First-principles data

Crystal	Symmetry	Case	Functional	Result
SrCuSbS3	P21/m	121Sb Mössbauer spectrum	r2SCAN meta-GGA	chemical isomer shift of antimony with respect to InSb -9.19 mm/s; Sb quadrupole coupling constant 2.32 mm/s; antimony electric field gradient (Vzz) -5.29 ×10²¹ V/m²; quadrupole asymmetry parameter for antimony 0.23
Ta2Fe21B6	Fm-3m	-	r2SCAN meta-GGA	D(EF) with spin-orbit interaction 0.65 per eV per atom; E_coh (SOC) 5.31 eV/atom